According to PBEsol, TiV<sub>2</sub>CN<sub>2</sub> in Cm, #8 has a V-site bond length averaged over the 6 nearest neighbours of 2.078 Å.
According to r²SCAN, YVCu2Te4 in P2/m has a V-site bond length averaged over the 6 nearest neighbours of 2.879 Å.